(11-20)-oriented Al$_{2}$O$_{3}$ surface (R-3), slab thickness = 9.6 Å by r2SCAN+D4 (remark: doubtful: it includes the strain energy of another functional's geometry) → surface energy 2.15 J/m² [lab value: Al2O3 (phase not stated): mean surface energy 0.905 J/m² (face)]
(100)-oriented HfO$_{4}$Ti surface (I-4m2), slab thickness = 5.8 Å by DFT (LDA) → surface energy 1.04 J/m²
(10-10)-oriented C$_{2}$MnNb surface (P6$_{3}$/mmc), slab thickness = 12.2 Å by DFT (r2SCAN) (remark: doubtful) → work function 4.53 eV
GaLaTe$_{3}$ (P3m1), neutral antisite Te on the Ga sublattice, supercell size: 35 atoms, reference: pure elements by MACE-MPA-0 (machine-learned potential) (remark: doubtful: it includes the strain energy of another functional's geometry) → formation energy 1.23 eV